Calculated properties

Crystal	Space group	Case	experiment	Theory	Remark	Result
Ga3InPSb3	Amm2	+3% (100) biaxial strain	-	rSCAN	-	calculated band gap Eg 0.0 eV
TaPbNO2	P4/mmm	-	-	DFT-LDA	-	calculated min. direct gap 0.425 eV
Pb3Al2La2Ge	P3m1	uniaxial strain ε = -1.6% along [11-20]	-	SG4	-	density of electronic states g(E) within roughly 0.2 eV on either side of the Fermi level 0.539 states/eV per atom
AlCu7	Fm-3m	-	-	GGA-PBEsol	-	atomic volume 12 A^3/atom
NbScCaRaO6	F-43m	-	-	PET-MAD-S 1.6 (machine-learned potential)	-	atomic volume 14 A^3/atom
ZnMn2W	P4/mmm	-	-	r²SCAN	doubtful	C44 92.82 GPa; ν (Hill average) 0.241; polycrystalline P-wave velocity 4.518 km/s; shear sound speed (polycrystalline) 2.637 km/s; ΘD (elastic) 358.7 K
Al3GaSc3N7	R3m	uniaxial strain ε = +2% along [1-100]	-	r²SCAN	-	calculated band gap Eg 1.4 eV
SrCuSeF	P4/nmm	-	-	SevenNet-0 (machine-learned potential)	-	E_f -2.0 eV atom⁻¹
MoZr2Se3Te3	P3m1	-	-	r2SCAN+rVV10	-	E_f -1.0 eV atom⁻¹
SnAg6SO8	I41/amd	+1% (110) biaxial strain	-	GGA-PBEsol	-	ΔE vs. the undeformed cell 0.598 meV atom⁻¹; average in-plane stress (tensile positive) 0.819 GPa
WYF6	Fm-3m	-	-	GGA-PBEsol	-	density of electronic states g(E) within roughly 0.2 eV on either side of the Fermi level 1.583 states/eV per atom
Ca3SeO6	R-3	-	-	GGA-PBEsol	-	bulk modulus B0 120 GPa
ordered Hf0.5Zr0.5	P-6m2	+1% (0001) biaxial strain	-	rSCAN	-	density of electronic states g(E) within roughly 0.2 eV on either side of the Fermi level 0.773 states/eV per atom; Fermi-surface average of vF 3.764 10⁵ m/s; ΔE vs. the undeformed cell 2.704 meV atom⁻¹; average in-plane stress (tensile positive) 1.931 GPa
VTi2Se6	C2/m	-	-	optB88-vdW	doubtful: it includes the strain energy of another functional's geometry	E_f -1.1 eV atom⁻¹
Hf3AlN2	Immm	-	-	PET-OMAD-S (machine-learned potential)	-	E_f -1.0 eV atom⁻¹
Co2Ta	Fd-3m	-4.5% strain along [111], no Poisson relaxation	-	PBEsol+DMFT	-	largest local d moment surviving at long times in the paramagnet 0.265 μB; largest unscreened (instantaneous) d-shell local moment 1.464 μB; QP mass enhancement 1.338
Cr3Si-type triniobium aluminide	-	uniaxial strain ε = -1% along [001]	unstrained Nb3Al (Pm-3n): band gap 0 eV (a metal, no gap)	HSE	-	calculated band gap Eg 0.0 eV
CsScMnI6	P312	+1.5% biaxial strain in the (0001) plane	-	MGGAC	-	maximum site-projected spin moment 4.529 μB
InSCl	R3m	-	-	rev-vdW-DF2	-	bulk modulus B0 24 GPa
Mo3WSe3Te5	P3m1	-	-	DFT-LDA	doubtful: the gap is so narrow that the bands may be crossed or inverted	calculated band gap Eg 0.1 eV
alpha-arsenic	-	uniaxial strain ε = +3% along [11-20]	-	MS-B86bl	doubtful: the k-mesh, or the interpolation on it, may be too coarse	density of electronic states g(E) within roughly 0.2 eV on either side of the Fermi level 0.089 states/eV per atom
SnCo2Ti	P4/mmm	+1% (001) biaxial strain	-	r²SCAN	-	(001) out-of-plane strain -0.724 %
delafossite silver aluminate	R-3m	-	-	r²SCAN	-	C33 510.3 GPa; C44 16.98 GPa; ν (Hill average) 0.338
Pt2CaAs	I-42d	-	-	GGA-PBEsol	-	density of electronic states g(E) within roughly 0.2 eV on either side of the Fermi level 0.435 states/eV per atom